Calculated properties

Al3InN4 [P-43m], neutral Al vacancy, 32-atom cell / DFT (PBEsol) / mean outward shift of the defect site's first shell of neighbours: 0.307 Å / largest shift of a host atom: 0.317 Å
GaAl3N4 [P3m1], neutral Al vacancy (site 2 of 3), 32-atom cell / DFT-LDA / mean outward shift of the defect site's first shell of neighbours: 0.218 Å / largest shift of a host atom: 0.225 Å
Nb1 S4 Se2 Sn2 [P3m1, No. 156], neutral sulfur-on-selenium antisite defect (SSe) (next to 3 Nb), 36-atom cell / PBE+D3(BJ) / mean outward shift of the defect site's first shell of neighbours: -0.051 Å / largest shift of a host atom: 0.055 Å
TiNiSi2 [P4/mmm], neutral Si-on-Ni antisite, 32-atom cell / DFT-LDA / mean outward shift of the defect site's first shell of neighbours: 0.053 Å / largest shift of a host atom: 0.196 Å
ordered YSc0.5Al0.5N2 [P2/m, No. 10], neutral aluminum-on-yttrium antisite defect (AlY) (site 1 of 2), 32-atom cell / DFT (PBE) / mean outward shift of the defect site's first shell of neighbours: -0.144 Å / largest shift of a host atom: 0.204 Å
Co1 Mo1 Si1 [F-43m, No. 216], neutral silicon monovacancy (VSi), 24-atom cell / DFT (PBE) / mean outward shift of the defect site's first shell of neighbours: 0.060 Å / largest shift of a host atom: 0.068 Å
Ta2WMoC4 [Amm2], neutral C vacancy (next to 1 Mo, 3 Ta and 2 W), 24-atom cell / r2SCAN meta-GGA / mean outward shift of the defect site's first shell of neighbours: 0.037 Å / largest shift of a host atom: 0.045 Å
Nb1 O8 Ti2 W1 [Pm, No. 6], neutral oxygen monovacancy (VO) (site 3 of 8), 24-atom cell / r2SCAN meta-GGA / mean outward shift of the defect site's first shell of neighbours: -0.119 Å / largest shift of a host atom: 0.287 Å
ε-Ag3Sn [Pmmn], neutral Sn-on-Ag antisite (site 1 of 2), 32-atom cell / DFT (PBE) / mean outward shift of the defect site's first shell of neighbours: 0.065 Å / largest shift of a host atom: 0.102 Å
ordered CoGe0.5Si0.5 [P21, No. 4], neutral cobalt-on-silicon antisite defect (CoSi) (next to 7 Co, 3 Ge and 3 Si), 32-atom cell / DFT (PBEsol) / mean outward shift of the defect site's first shell of neighbours: 0.001 Å / largest shift of a host atom: 0.158 Å
Ir1 Pd1 Si4 Ti2 [Pm, No. 6], neutral titanium-on-iridium antisite defect (TiIr), 32-atom cell / DFT (PBEsol) / mean outward shift of the defect site's first shell of neighbours: 0.079 Å / largest shift of a host atom: 0.154 Å
B2 MnHg, neutral manganese-on-mercury antisite defect (MnHg), 32-atom cell / DFT (PBE) / mean outward shift of the defect site's first shell of neighbours: -0.078 Å / largest shift of a host atom: 0.141 Å
Ni1 Se2 [Pa-3, No. 205], neutral nickel-on-selenium antisite defect (NiSe), 24-atom cell / DFT (PBEsol) / mean outward shift of the defect site's first shell of neighbours: -0.002 Å / largest shift of a host atom: 0.265 Å
MoN [P63/mmc], neutral N vacancy, 32-atom cell / DFT (PBEsol) / mean outward shift of the defect site's first shell of neighbours: 0.001 Å / largest shift of a host atom: 0.058 Å
Mo1 S2 Se2 V1 [P3m1, No. 156], neutral molybdenum monovacancy (v_Mo), 24-atom cell / rev-vdW-DF2 / mean outward shift of the defect site's first shell of neighbours: -0.019 Å / largest shift of a host atom: 0.099 Å
Pt2 Se6 Sn1 [P-3m1, No. 164], neutral tin-on-platinum antisite defect (SnPt), 36-atom cell / r2SCAN+D3(BJ) / mean outward shift of the defect site's first shell of neighbours: 0.161 Å / largest shift of a host atom: 0.185 Å
Al1 As3 Ga2 [P3m1, No. 156], neutral aluminum monovacancy (VAl) (site 1 of 2), 36-atom cell / DFT (PBE) / mean outward shift of the defect site's first shell of neighbours: -0.219 Å / largest shift of a host atom: 0.273 Å
O8 Si3 Zr1 [P3, No. 143], neutral silicon monovacancy (VSi) (site 3 of 3), 36-atom cell / DFT (PBEsol) / mean outward shift of the defect site's first shell of neighbours: 0.008 Å / largest shift of a host atom: 1.494 Å
Li1 Mg1 Pt4 [P-6, No. 174], neutral magnesium-on-lithium antisite defect (MgLi), 36-atom cell / DFT (PBEsol) / mean outward shift of the defect site's first shell of neighbours: 0.021 Å / largest shift of a host atom: 0.078 Å
Nb1 S8 W3 [Pmm2, No. 25], neutral tungsten monovacancy (VW) (site 1 of 3), 24-atom cell / PBE+D3(BJ) / mean outward shift of the defect site's first shell of neighbours: 0.021 Å / largest shift of a host atom: 0.083 Å
Ta2F [Fmmm], neutral Ta vacancy, 36-atom cell / r2SCAN meta-GGA / mean outward shift of the defect site's first shell of neighbours: 0.112 Å / largest shift of a host atom: 0.381 Å
Ag1 Al5 Cu4 [C2/m, No. 12], neutral copper monovacancy (VCu) (12-fold site), 30-atom cell / DFT (PBE) / mean outward shift of the defect site's first shell of neighbours: -0.054 Å / largest shift of a host atom: 0.241 Å
Ge2Si3C5 [P3m1], neutral C-on-Ge antisite (site 1 of 2), 40-atom cell / DFT (PBE) / mean outward shift of the defect site's first shell of neighbours: -0.270 Å / largest shift of a host atom: 0.288 Å
ordered SnSe0.5S1.5 [P-3m1, No. 164], neutral sulfur monovacancy (VS), 36-atom cell / PBE+D3(BJ) / mean outward shift of the defect site's first shell of neighbours: 0.059 Å / largest shift of a host atom: 0.568 Å
Au1 Na2 [I4/mcm, No. 140], neutral gold monovacancy (VAu), 24-atom cell / DFT (PBEsol) / mean outward shift of the defect site's first shell of neighbours: 0.005 Å / largest shift of a host atom: 0.067 Å
Al1 B1 N2 [Cm, No. 8], neutral boron-on-aluminum antisite defect (BAl), 32-atom cell / rev-vdW-DF2 / mean outward shift of the defect site's first shell of neighbours: -0.208 Å / largest shift of a host atom: 0.230 Å
Al2 Ga3 In1 N6 [P3m1, No. 156], neutral aluminum-on-gallium antisite defect (AlGa) (site 1 of 3), 36-atom cell / DFT (PBE) / mean outward shift of the defect site's first shell of neighbours: -0.056 Å / largest shift of a host atom: 0.058 Å
MAX-phase Nb2GaC, neutral carbon monovacancy (VC), 32-atom cell / DFT (PBEsol) / mean outward shift of the defect site's first shell of neighbours: -0.008 Å / largest shift of a host atom: 0.030 Å
ordered Ta0.5Nb0.5S0.5Se1.5 [P3m1, No. 156], neutral sulfur monovacancy (VS), 24-atom cell / PBE+D3(BJ) / mean outward shift of the defect site's first shell of neighbours: 0.191 Å / largest shift of a host atom: 0.381 Å
Cd1 Hg1 Te3 Zn1 [P3m1, No. 156], neutral mercury-on-zinc antisite defect (HgZn), 24-atom cell / DFT (PBEsol) / mean outward shift of the defect site's first shell of neighbours: 0.133 Å / largest shift of a host atom: 0.147 Å
Ca1 O6 V2 [C2/m, No. 12], neutral oxygen monovacancy (v_O) (site 2 of 3), 27-atom cell / DFT (PBEsol) / mean outward shift of the defect site's first shell of neighbours: 0.143 Å / largest shift of a host atom: 0.314 Å
S1 Se1 Ta1 [P3m1, No. 156], neutral tantalum monovacancy (VTa) (site 4 of 4), 36-atom cell / PBE+D3(BJ) / mean outward shift of the defect site's first shell of neighbours: 0.491 Å / largest shift of a host atom: 1.453 Å